zinc-blende Si$_{0.5}$Ge$_{0.5}$ by DFT-LDA -> shear modulus (Hill average) 62.42 GPa, Young's modulus (Hill average) 150.7 GPa, energy of mixing from Si and Ge in the Fd-3m structure 20.94 meV/atom, Poisson's ratio (Hill average) 0.207, longitudinal speed of sound in a polycrystal 6.451 km/s, transverse speed of sound in a polycrystal 3.920 km/s
trigonal PtSSe (P3m1), Bi$_\text{Se}$ (site 2 of 5), 20% Bi by DFT (PBEsol) -> density of states within about 0.4 eV of the Fermi level 0.266 states/eV per atom
rhombohedral Bi$_{3}$Se$_{4}$ (R$\bar{3}$m) by PBE+D3 -> density of states within about 0.2 eV of the Fermi level 0.400 states/eV per atom
trigonal zirconium molybdate (ZrMo$_{2}$O$_{8}$) (P$\bar{3}$m1), freestanding sheet, 2 layers by PBE+D3(BJ) -> cleavage energy 0.5 J/m²
monoclinic CsI$_{6}$Li$_{4}$Rb (C2/m) by DFT (PBE) (remark: doubtful: the cell and its end members may not have kept one structure) -> energy of mixing from CsLi2I3 and RbLi2I3 in the Immm structure 1.169 meV/atom
orthorhombic CdPb$_{3}$Sn$_{2}$Te$_{6}$ (Cmmm) by DFT-LDA (remark: doubtful: it includes the strain energy of another functional's geometry) -> formation energy -0.3 eV per atom
monoclinic GeN$_{2}$OSi (Cm) by SevenNet-l3i5 (machine-learned potential) -> volume 13 Å³ per atom
monoclinic Mo$_{3}$S$_{6}$Se$_{2}$Ta (Pm), neutral Vac$_\text{S}$ (site 5 of 6), 24-atom cell, from the pure elements by optB88-vdW (remark: doubtful: it includes the strain energy of another functional's geometry) -> formation energy 3.5 eV
rhombohedral ordered MgS$_{0.5}$Se$_{0.5}$ (R$\bar{3}$m), neutral Se$_\text{S}$, 28-atom cell, from the pure elements by DFT (PBE) -> formation energy 0.4 eV
SnGe (F-43m) by r2SCAN meta-GGA -> volume 29 Å³ per atom
tetragonal CdPb$_{4}$Te$_{5}$ (I4/m) by PET-OMAD-S (machine-learned potential) -> shear modulus (Hill average) 19.57 GPa, Young's modulus (Hill average) 50.81 GPa, elastic constant C11 90.37 GPa, elastic constant C12 30.07 GPa, elastic constant C13 7.32 GPa, elastic constant C33 107.7 GPa
trigonal AsIn$_{3}$P$_{2}$ (P3m1) by r2SCAN meta-GGA -> volume 27 Å³ per atom
RhSi (P21/c), (010) surface, 4.6 Å film by DFT (PBE) -> density of states within about 0.2 eV of the Fermi level 0.444 states/eV per atom
trigonal ordered Cd$_{0.5}$Hg$_{0.5}$Se (P3m1), Ga$_\text{Cd}$, 1 in 9 by PET-MAD-S 1.6 (machine-learned potential) -> substitution energy 0.1 eV
greenockite (cadmium sulfide), In$_\text{Cd}$, 1 in 18 by PBE+D3(BJ) (remark: doubtful: it includes the strain energy of another functional's geometry) -> substitution energy 0.8 eV
tetragonal Ge$_{3}$Si$_{2}$Sn (I$\bar{4}$m2) by MACE-MPA-0 (machine-learned potential) -> shear modulus (Hill average) 28.15 GPa, Young's modulus (Hill average) 73.62 GPa, elastic constant C11 106.8 GPa, elastic constant C12 35.69 GPa, elastic constant C13 50.70 GPa, elastic constant C33 86.41 GPa
AlB2P3 (P3m1), (11-20) surface, 8.5 Å film by RPBE (remark: doubtful: it includes the strain energy of another functional's geometry) -> surface energy 0.8 J/m²
tetragonal hafnium oxide by optB88-vdW (remark: doubtful) -> hole mass (harmonic mean over directions) 1.204 m_e
altaite (lead telluride) by r2SCAN meta-GGA -> highest zone-centre vibration of the computed cell 71.15 cm⁻¹
trigonal Al$_{6}$Cu$_{2}$Ru (P$\bar{3}$m1), neutral Vac$_\text{Ru}$, 36-atom cell by DFT (PBE) -> density of states within about 0.4 eV of the Fermi level 0.369 states/eV per atom
FeCrSi2 (P21) by DFT (PBE) -> density of states within about 0.2 eV of the Fermi level 0.815 states/eV per atom, spin polarisation near the Fermi level -8.96 %, largest spin moment on one atom 0.587 μB
ilmenite-type LiTaO3 (R-3), (0001) surface, 19.3 Å film by DFT (PBEsol) -> ionization energy 6.8 eV
trigonal As$_{2}$S$_{6}$TiTl$_{2}$(10$\bar{1}$0) (P$\bar{3}$), 5.7 Å film by PW91 -> electron affinity 3.9 eV
Ti2AgZn (P4/mmm) by DFT (PBEsol) -> magnetic moment 0.2 μB per atom